Ni4GaSi7 [Cm], interstitial hydrogen atom by r2SCAN meta-GGA → binding energy of one added H atom -0.60 eV, volume that one added H atom takes up 5.0 Å³, change of the cell's net moment with one H atom added 0.00 μB
nickel stannate [R-3] by r2SCAN+U → free energy of adsorbed OH 1.64 eV, overpotential of oxygen evolution 0.98 V, free energy of the step from OH to O 2.21 eV
Mn10Si9BN20 [I-4] by r2SCAN meta-GGA → formation energy -0.99 eV/atom
ZrTaSi2AsSe [P4/nmm] by r2SCAN meta-GGA → volume 17.8 Å³/atom
Ag3Ga4O8 [R-3m] by r2SCAN meta-GGA → formation energy -1.40 eV/atom
NiPtSi2 [P21/m] by r2SCAN meta-GGA → volume 13.5 Å³/atom
NaSr2SbO4 [Pmn21] by r2SCAN meta-GGA → density 4.85 g/cm³, energy above competing phases 75 meV/atom, cohesive energy 4.65 eV/atom
strontium tellurate [Pbcn] by r2SCAN meta-GGA → magnetic moment 0.00 μB/atom
ordered Ga0.5Al0.5BO3 [R-3] by HSE06 hybrid DFT → magnetic moment 0.00 μB/atom
Li2La2Ge3 [Cmcm] by r2SCAN meta-GGA → bulk modulus 62 GPa
InSnBr4 [C2/m] by DD-r2SCANH with spin-orbit coupling → excess of the least direct gap over the band gap by DD-r2SCANH 0.32 eV
InAl2N3 [P63mc] by r2SCAN+rVV10 → density 4.87 g/cm³, cohesive energy 5.14 eV/atom